Calculated properties

| formula | system | functional | remark | relative energy (polar Pca2_1 film = 0) [meV per formula unit] |
|---|---|---|---|---|
| antipolar orthorhombic (Pbca) ZrO2 with La on 12.5% of the cation sites and compensating vacancies on 3.12% of the O sites | clamped to the polar phase's (001) plane at +2% biaxial strain, in its own lowest orientation, one quasi-random Zr28La4O62 cell | DFT (r2SCAN) | not checked against measurements; the polar phase is strongly distorted | -11.8 |
| tetragonal (P42/nmc) Hf0.5Zr0.5O2 with Ba on 6.25% of the cation sites and compensating vacancies on 3.12% of the O sites | clamped to the polar phase's (111) plane at +2% biaxial strain, in its own lowest orientation, one quasi-random Hf15Zr15Ba2O62 cell | DFT (PBEsol) | the same calculation in r2SCAN+rVV10 missed its lab check; the polar phase is strongly distorted; the tetragonal cell is distorted, and is tetragonal only on average | 9.2 |